Simulation summary

Si (silicon), Sb substitutional next to a C interstitial defect, charge 0, spin 1/2, about Cs symmetry, nucleus: Sb with 4 Si at 2.57 to 2.67 Å, part of the defect, 3.29 Å from the atom with the most spin; r2SCAN on HSE06 geometries (remark: the isotropic part lacks core polarization; in a test radical the isotropic part was over 25% off the all-electron value); isotropic HFCC a_iso of antimony-121 539 MHz; anisotropic ¹²¹Sb hyperfine constant b (A∥ = a + 2b) -31.3 MHz
MoSi2 [I4/mmm], free-standing 0.68 nm thick (110) film, 3 atomic layers, with 5.6 F atoms/nm² adsorbed in an ordered layer on the top face, 300 K, current along [1-10]; RPBE on rescaled r2SCAN geometries (remark: not checked against measurements); ballistic conductance per unit width at E − EF = -0.2 eV 6.24 G₀/nm; ballistic conductance per unit width at E − EF = -0.1 eV 5.68 G₀/nm; ballistic conductance per unit width at E − EF = +0.1 eV 3.97 G₀/nm; ballistic conductance per unit width at E − EF = +0.2 eV 4.13 G₀/nm